First-principles data

We ran r2SCAN on SrRuIrGe<sub>2</sub> (I-4m2, No. 119) and found that its compression modulus is 98 GPa.
We ran r²SCAN+rVV10 on CdZnTe<sub>2</sub> (P-4m2, No. 115) and found that its Zn–Te nearest-neighbor distance is 2.65 Å and its Cd–Te nearest-neighbor distance is 2.80 Å.